Task: estimate the one-shot HSE06 on r2SCAN+rVV10 orbitals and geometries result for a free-standing (11-20) film of 10 cation layers cut from wurtzite (P63mc) ZnO (bare) (remark: this method missed its lab check; the k-mesh can miss a band edge).
Answer: ionisation energy (from the bulk band edge, mean of both faces) 7.31 eV

Task: estimate the r2SCAN+rVV10//rev-vdW-DF2 result for the elementary step CH2CHCH2O* + O* → CH2CHCHO* + OH* on Ru(0001) (remark: the same calculation in rev-vdW-DF2 missed its lab check).
Answer: activation barrier from the separately adsorbed reactants 1.73 eV